DFT results

[PBEsol on HSE06 geometries] wurtzite AlN (space group P6_3mc), lithium incorporated on the aluminum sublattice neighboring a nitrogen vacancy, charge 0, spin 1/2, about Cs symmetry, nucleus: N with 4 Al at 1.84 to 1.93 Å, 3.14 Å from the atom with the most spin, mean of 2 alike: isotropic ¹⁴N hyperfine coupling a = 4.68 MHz, axial ¹⁴N hyperfine coupling b (A∥ = a + 2b) = 1.35 MHz, quadrupole coupling eQVzz/h of ¹⁴N = 0.39 MHz, net spin on the atom (in its Voronoi cell) = 0.028 electrons